DFT results

compound	symmetry	case	theory	lowest static mode frequency ω_min of the superlattice at 300 K, calculated by SCPH using an interatomic potential corrected to r²SCAN+U [cm-1]	lowest static phonon frequency among cell-doubling modes, from SCPH at 300 K using an r2SCAN+U-corrected interatomic potential [cm-1]	static ω(Γ) of the lowest optical branch (SCPH, 300 K, r2SCAN+U-corrected MLIP) [cm-1]	lattice anharmonicity σ with thermal and zero-point fluctuations at 300 K (SCPH, potential corrected to r2SCAN+U)	volume per atom at 300 K from SCPH with an r2SCAN+U-corrected potential [Å3/atom]	vibrational free energy F_vib at 300 K from SCPH with an r2SCAN+U-corrected potential [meV/atom]
Cu9Si12CO32F6	P-1	temperature: 300	self-consistent phonons (a learned potential corrected by r²SCAN+U+rVV10, on DFT's structure as the potential relaxed it when warm)	54	54	68	0.23	12.64	66.3